Computed values

CaMg$_{2}$H$_{6}$ (P4/mmm), under biaxial strain of +0.8% in the (110) plane / r2SCAN meta-GGA / strain normal to the (110) plane: -0.414 %